First-principles data

We ran PET-OMat-S (machine-learned potential) on Al3In2P4Sb (space group R3m) (ε_biax = +2% in the (11-20) plane, all other strains zero) (remark: without LO-TO splitting) and found that its highest zone-center phonon is 405 cm-1.
We ran r2SCAN meta-GGA on Rh2Ba2Si5Ge (space group Amm2) and found that its volume is 19.7 Å³/atom.
When SnPb2SSe2 (space group I4mm) is calculated with HSE06 hybrid DFT, the calculated smallest direct gap is 0.488 eV and the hole mass (harmonic mean over directions) is 0.252 m_e.
We ran DFT (PBEsol) on LuBa2AsO6 (space group Fm-3m) and found that its volume is 13.3 Å³/atom.